Calculations on hilgardite-1A (Ca₂B₅O₉Cl·H₂O) (P1) with r²SCAN yield a principal EFG component Vzz at the Cl site of 2.66 ×10²¹ V/m², an asymmetry parameter η of the Cl EFG tensor of 0.30, a Cl NQCC (absolute value) of 5.25 MHz and a max. NQR freq. (Cl) of 2.66 MHz.
Calculations on TaBaTlSe₄ (P2₁/m) with r2SCAN+rVV10 yield a principal EFG component Vzz at the Tl site of -1.94 ×10²¹ V/m², an asymmetry parameter η of the Tl EFG tensor of 0.56, a principal EFG component Vzz at the Ba site of -5.16 ×10²¹ V/m², an asymmetry parameter η of the Ba EFG tensor of 0.91, a Ba NQCC (absolute value) of 29.4 MHz and a max. NQR freq. (Ba) of 16.6 MHz.
Calculations on Sc2RhAl3 (P63/mmc) with r²SCAN yield a principal EFG component Vzz at the Sc site of 0.63 ×10²¹ V/m², an asymmetry parameter η of the Sc EFG tensor of 0.00, a Sc NQCC (absolute value) of 3.36 MHz, a max. NQR freq. (Sc) of 0.721 MHz, a principal EFG component Vzz at the Rh site of 2.13 ×10²¹ V/m² and an asymmetry parameter η of the Rh EFG tensor of 0.00.
With r²SCAN, we obtain for YCa₂SrS₄ (P2/m) a principal EFG component Vzz at the Sr site of -1.08 ×10²¹ V/m², an asymmetry parameter η of the Sr EFG tensor of 0.07, a Sr NQCC (absolute value) of 7.98 MHz, a max. NQR freq. (Sr) of 1.33 MHz, a principal EFG component Vzz at the Y site of -0.70 ×10²¹ V/m² and an asymmetry parameter η of the Y EFG tensor of 0.43.
Calculations on Ag₉Pd₂Sr₃ (Immm) with r²SCAN yield a principal EFG component Vzz at the Pd site of -3.60 ×10²¹ V/m², an asymmetry parameter η of the Pd EFG tensor of 0.58, a Pd NQCC (absolute value) of 57.4 MHz and a max. NQR freq. (Pd) of 16.3 MHz.
With r²SCAN, we obtain for In₅TiSc₆ (Cmmm) a principal EFG component Vzz at the Ti site of -0.39 ×10²¹ V/m², an asymmetry parameter η of the Ti EFG tensor of 0.77, a Ti NQCC (absolute value) of 2.35 MHz and a max. NQR freq. (Ti) of 0.471 MHz.
With r²SCAN, we obtain for Zn₄CsAs₃ (P4/mmm) a principal EFG component Vzz at the Cs site of -4.44 ×10²¹ V/m², an asymmetry parameter η of the Cs EFG tensor of 0.00, a Cs NQCC (absolute value) of 0.369 MHz, a max. NQR freq. (Cs) of 0.079 MHz, a principal EFG component Vzz at the Zn site of -5.00 ×10²¹ V/m² and an asymmetry parameter η of the Zn EFG tensor of 0.57.
Calculations on VTiCu₆Se₈ (P-4m2) with r²SCAN yield a principal EFG component Vzz at the Ti site of -0.27 ×10²¹ V/m², an asymmetry parameter η of the Ti EFG tensor of 0.00, a Ti NQCC (absolute value) of 1.61 MHz, a max. NQR freq. (Ti) of 0.344 MHz, a principal EFG component Vzz at the V site of 0.44 ×10²¹ V/m² and an asymmetry parameter η of the V EFG tensor of 0.00.
Calculations on NaBO₄H₄ (P2₁2₁2₁) with r²SCAN yield a principal EFG component Vzz at the Na site of 1.22 ×10²¹ V/m², an asymmetry parameter η of the Na EFG tensor of 0.45, a Na NQCC (absolute value) of 3.07 MHz, a max. NQR freq. (Na) of 1.58 MHz, a principal EFG component Vzz at the B site of -0.182 ×10²¹ V/m² and an asymmetry parameter η of the B EFG tensor of 0.93.
Calculations on Nb₉Co₂S₆ (P-62m) with r²SCAN yield a principal EFG component Vzz at the Co site of 2.05 ×10²¹ V/m², an asymmetry parameter η of the Co EFG tensor of 0.39, a Co NQCC (absolute value) of 20.8 MHz and a max. NQR freq. (Co) of 4.38 MHz.
Calculations on Sr6Sn2ON (Fm-3m) with r2SCAN+rVV10 yield a principal EFG component Vzz at the N site of 0.00 ×10²¹ V/m².
Calculations on ordered AgTe₀.₅S₁.₅ (Cc) with r²SCAN yield a principal EFG component Vzz at the Te site of -33.2 ×10²¹ V/m² and an asymmetry parameter η of the Te EFG tensor of 0.12.
Calculations on MnYSr₂O₅ (Cmc2₁) with r2SCAN+U yield a principal EFG component Vzz at the Y site of 8.80 ×10²¹ V/m², an asymmetry parameter η of the Y EFG tensor of 0.08, a principal EFG component Vzz at the Mn site of 8.45 ×10²¹ V/m², an asymmetry parameter η of the Mn EFG tensor of 0.06, a Mn NQCC (absolute value) of 67.5 MHz and a max. NQR freq. (Mn) of 20.2 MHz.
Calculations on AuCaGe₂ (Cmcm) with r²SCAN yield a principal EFG component Vzz at the Ca site of 1.16 ×10²¹ V/m², an asymmetry parameter η of the Ca EFG tensor of 0.58, a Ca NQCC (absolute value) of 1.15 MHz and a max. NQR freq. (Ca) of 0.237 MHz.
Calculations on Sn₂MgBa₃ (Ibam) with r²SCAN yield a principal EFG component Vzz at the Mg site of 0.22 ×10²¹ V/m², an asymmetry parameter η of the Mg EFG tensor of 0.02, a Mg NQCC (absolute value) of 1.04 MHz, a max. NQR freq. (Mg) of 0.311 MHz, a principal EFG component Vzz at the Sn site of 10.3 ×10²¹ V/m² and an asymmetry parameter η of the Sn EFG tensor of 0.75.
Calculations on CuLu₂KS₄ (Cmcm) with r²SCAN yield a principal EFG component Vzz at the K site of 0.73 ×10²¹ V/m², an asymmetry parameter η of the K EFG tensor of 0.62, a K NQCC (absolute value) of 1.07 MHz, a max. NQR freq. (K) of 0.567 MHz, a principal EFG component Vzz at the Lu site of 2.59 ×10²¹ V/m² and an asymmetry parameter η of the Lu EFG tensor of 0.27.
Calculations on GaCd₂CuSe₄ (I-42m) with r2SCAN+rVV10 yield a principal EFG component Vzz at the Ga site of 1.17 ×10²¹ V/m², an asymmetry parameter η of the Ga EFG tensor of 0.00, a Ga NQCC (absolute value) of 4.83 MHz, a max. NQR freq. (Ga) of 2.41 MHz, a principal EFG component Vzz at the Se site of 14.1 ×10²¹ V/m² and an asymmetry parameter η of the Se EFG tensor of 0.04.
Calculations on ZnRh₂V (Pmmm) with r²SCAN yield a principal EFG component Vzz at the V site of 2.53 ×10²¹ V/m², an asymmetry parameter η of the V EFG tensor of 0.53, a V NQCC (absolute value) of 3.18 MHz, a max. NQR freq. (V) of 0.662 MHz, a principal EFG component Vzz at the Zn site of -0.61 ×10²¹ V/m² and an asymmetry parameter η of the Zn EFG tensor of 0.44.
Calculations on Sr6RhZn (Amm2) with r²SCAN yield a principal EFG component Vzz at the Rh site of 6.03 ×10²¹ V/m², an asymmetry parameter η of the Rh EFG tensor of 0.37, a principal EFG component Vzz at the Zn site of -6.79 ×10²¹ V/m², an asymmetry parameter η of the Zn EFG tensor of 0.86, a Zn NQCC (absolute value) of 20.0 MHz and a max. NQR freq. (Zn) of 5.42 MHz.
Calculations on UEuLiF₈ (I-4) with r2SCAN+U yield a principal EFG component Vzz at the Li site of 0.12 ×10²¹ V/m², an asymmetry parameter η of the Li EFG tensor of 0.18, a Li NQCC (absolute value) of 0.119 MHz and a max. NQR freq. (Li) of 0.060 MHz.
Calculations on RuMoSi (Pnma) with r²SCAN yield a principal EFG component Vzz at the Mo site of 4.60 ×10²¹ V/m², an asymmetry parameter η of the Mo EFG tensor of 0.96, a Mo NQCC (absolute value) of 2.45 MHz, a max. NQR freq. (Mo) of 0.651 MHz, a principal EFG component Vzz at the Ru site of 1.61 ×10²¹ V/m² and an asymmetry parameter η of the Ru EFG tensor of 0.65.
Calculations on Cu₄BaSeS₂ (P4/mmm) with r²SCAN yield a principal EFG component Vzz at the Ba site of -4.43 ×10²¹ V/m², an asymmetry parameter η of the Ba EFG tensor of 0.00, a Ba NQCC (absolute value) of 25.3 MHz, a max. NQR freq. (Ba) of 12.6 MHz, a principal EFG component Vzz at the Cu site of 1.86 ×10²¹ V/m² and an asymmetry parameter η of the Cu EFG tensor of 0.97.
With r2SCAN+rVV10, we obtain for NpH₂P₂O₆ (C2/m) a principal EFG component Vzz at the H site of 1.72 ×10²¹ V/m², an asymmetry parameter η of the H EFG tensor of 0.00, a H NQCC (absolute value) of 0.119 MHz, a max. NQR freq. (H) of 0.089 MHz, a principal EFG component Vzz at the P site of -2.63 ×10²¹ V/m² and an asymmetry parameter η of the P EFG tensor of 0.02.
With r²SCAN, we obtain for InHg (R-3m) a principal EFG component Vzz at the In site of -6.28 ×10²¹ V/m², an asymmetry parameter η of the In EFG tensor of 0.00, an In NQCC (absolute value) of 117 MHz and a max. NQR freq. (In) of 19.5 MHz.